Computed values

Q: What does optB86b-vdW give for GaAl₅ (No. 164)?
A: The DOS within ~0.4 eV of EF is 0.406 states/eV per atom.

Task: estimate the hybrid DFT (HSE06) result for S substituting for O (site 2 of 3) in EuAl3B4O12 (R32) (1 in 24).
Answer: DOS within ~0.4 eV of EF 0.000 states/eV per atom, net μ_spin per cell 12 μ_B and highest spin moment of any atom 5.991 μ_B

Task: estimate the r2SCAN+SOC result for an In substitutional on Zn (In_Zn) in Zr₅ZnSn₃ (No. 193) (1 in 4).
Answer: DOS within ~0.4 eV of EF 0.670 states/eV per atom

Task: estimate the DFT (PBEsol) result for neutral In on the Au site (In_Au) (11-fold site) in CoPdAu₂In (No. 156) (30-atom cell).
Answer: DOS within ~0.4 eV of EF 0.943 states/eV per atom, spin polarization near the Fermi level -0.32 %, net μ_spin per cell 0.422 μ_B and highest spin moment of any atom 1.889 μ_B